We ran r²SCAN on NbRuAs [F4̄3m] (remark: without LO-TO splitting) and found that its top optical phonon is 243 cm-1.
When Li₂YInSeS₃ [Pm] is calculated with PET-OMat-S+D3(BJ) (machine-learned potential) (remark: without LO-TO splitting), the top optical phonon is 319 cm-1.
When Ta₃Mg [P4/mmm] is calculated with HISS (remark: without LO-TO splitting), the top optical phonon is 287 cm-1.
When ScPd₅As [P4/mmm] is calculated with SevenNet-l3i5 (machine-learned potential) (remark: without LO-TO splitting), the top optical phonon is 231 cm-1.
We ran GGA-PBEsol on Ti2MoNi [P4/mmm] (remark: without LO-TO splitting) and found that its top optical phonon is 314 cm-1.
We ran GGA-PBEsol on Hf₂AgCu [P4mm] (remark: without LO-TO splitting) and found that its top optical phonon is 173 cm-1.
We ran r²SCAN on CoCu₅ [P4/mmm] (+2.25% [001] uniaxial strain, lateral dimensions fixed) (remark: without LO-TO splitting) and found that its top optical phonon is 246 cm-1.
We ran r²SCAN on InMoO₄F [C2/m] (remark: without LO-TO splitting) and found that its top optical phonon is 994 cm-1.